Computed values

PBEsol predicts that PbCdSSe in P3m1 (remark: without LO-TO splitting) has a top zone-centre optical mode of 293 1/cm. PET-OMat-S (machine-learned potential) gives Al5CoTa in P4/mmm (remark: without LO-TO splitting) a top zone-centre optical mode of 372 1/cm.